Si at the Σ11(332)[1-10] STGB in bcc Mo (substituting for Mo, 4.3 solute atoms per nm²) was studied in DFT-r2SCAN (remark: the solute changed the boundary's structure), where its minimum Si-Mo distance equals 2.48 angstrom, its Bader-analysis charge state of the silicon solute (negative = electrons gained) equals -0.58 e and its grain boundary expansion relative to the clean boundary, measured along the boundary normal equals -0.19 angstrom.